Simulation summary

Compound, Space group, System, Theory, Remark, Result
Au₂MnGeS₄, I4̄, on the lattice of Ag2MnGeS4, LDA, doubtful: the gap is so narrow that the bands may be crossed or inverted, calculated band gap 0.1 eV
NbMn₄Cd, F4̄3m, -, r2SCAN, without LO-TO splitting, highest zone-center phonon frequency 399 cm-1
Al₂Ga₂PAsSb₂, Amm2, -, LDA, -, longitudinal speed of sound in a polycrystal 5.074 km/s; transverse speed of sound in a polycrystal 2.912 km/s; elastic Debye temperature 332.0 K
Cs2Hg3Hf2S8, P-1, -, PBEsol, -, lowest optical phonon at the zone centre (negative if imaginary) 22.97 cm⁻¹; mean electronic relative permittivity 5.477; long-wavelength refractive index (mean over directions) 2.340
Mg2C3, C2/m, +1.2% uniaxial strain along [001], DD-RSH-CAM, -, calculated smallest direct gap 3.338 eV
MgSi, Cmcm, -, LDA (VWN), -, density of states within about 0.2 eV of the Fermi level 0.355 states/eV per atom; mean Fermi velocity 7.630 10⁵ m/s
SnSi2, Imma, at 0.5 GPa, GFN1-xTB (tight binding), -, volume 25 Å³/atom
Y₂Au₂Sn, Immm, -, HSE06, -, density of states within about 0.2 eV of the Fermi level 0.608 states/eV per atom
TiMnTe₄, P3̄m1, at 2 GPa, HSE06, -, density of states within about 0.2 eV of the Fermi level 0.416 states/eV per atom; spin polarisation near the Fermi level 71.32 %; largest spin moment on one atom 3.918 μB
KLaS₂, P6₃/mmc, -, BEEF-vdW, without LO-TO splitting, highest zone-center phonon frequency 265 cm-1
WRuIrRh, Pmmm, on the lattice of WRuIrCo, HSE06, -, calculated band gap 0.0 eV
BeCu₂Br₄, I4̄2m, -, r2SCAN, without LO-TO splitting, highest zone-center phonon frequency 466 cm-1
CSi2Ge3, Imm2, -, HSE06, -, volume 18 Å³/atom
SrZrBi2O8, C2/m, -, r2SCAN, -, lowest optical phonon at the zone centre (negative if imaginary) 58.93 cm⁻¹
IrPt₅, C2/m, -, PET-MAD-S 1.6 (machine-learned potential), -, formation energy 0.0 eV/atom
LaGe₅, Immm, +0.75% biaxial strain in the (100) plane, r2SCAN, -, "density of states within about 0.2 eV of the Fermi level 0.406 states/eV per atom; energy relative to the unstrained cell 1.099 meV/atom; mean in-plane stress, positive in tension 1.106 GPa"
Co2PdAl3, P-3m1, -, PBEsol+DMFT, -, largest lasting moment of a d shell in the paramagnet 0.386 μB; largest instantaneous moment of a d shell 1.366 μB; mass enhancement of the quasiparticles 1.675
In₂SnBi₂, C2/m, +0.5% biaxial strain in the (100) plane, PET-MAD-S 1.6 (machine-learned potential), doubtful: it relaxed to a cell whose proportions differ from the given one's by over 8%, "energy relative to the unstrained cell -0.005 meV/atom; mean in-plane stress, positive in tension -0.010 GPa"
MgZnCdSeTe₂, C2, -, r²SCAN+D3(BJ), doubtful: it includes the strain energy of another functional's geometry, formation energy -0.8 eV/atom
MgTlInZnF₆, F4̄3m, -, r2SCAN, -, mean electron effective mass 0.45 m_e
RuCu₄Al₅, P4/m, -, HSE06, -, calculated band gap 0.0 eV
ZrTi₄Mn, P1̄, -, HSE06, -, density of states within about 0.4 eV of the Fermi level 0.534 states/eV per atom
RbTlSb₂S₄, C2, -, PBEsol, -, lowest optical phonon at the zone centre (negative if imaginary) 26.95 cm⁻¹
CuGa7, Fm-3m, -, HSE12, -, calculated band gap 0.0 eV
Ag₂CdSiS₄, Pmn2₁, "+2.4% biaxial strain in the (010) plane, other dimensions held", r2SCAN, without LO-TO splitting, highest zone-center phonon frequency 498 cm-1
Sc₄Ir₂Pt, R3̄m, -, BEEF-vdW, -, density of states within about 0.2 eV of the Fermi level 0.539 states/eV per atom
Si₃C, C2/m, +1.5% biaxial strain in the (001) plane, LDA, -, "density of states within about 0.2 eV of the Fermi level 0.258 states/eV per atom; energy relative to the unstrained cell 2.521 meV/atom; mean in-plane stress, positive in tension 1.893 GPa"
CdHg₃ZnSTe₄, Cm, -, MACE-MPA-0 (machine-learned potential), -, transverse speed of sound in a polycrystal 1.498 km/s; elastic Debye temperature 155.6 K
α-GeTe, R3m, "+1% uniaxial strain along [1-100], other dimensions held", HSE06, -, lowest optical phonon at the zone centre (negative if imaginary) 101.9 cm⁻¹
TiCr₃, Immm, -, r²SCAN+rVV10, -, density of states within about 0.2 eV of the Fermi level 0.809 states/eV per atom; mean Fermi velocity 3.473 10⁵ m/s
Pb3GeSe8, P2/m, -, LDA, -, density of states within about 0.4 eV of the Fermi level 0.584 states/eV per atom
Ba6ZrS8, Fm-3m, -, optB88-vdW, -, volume 34 Å³/atom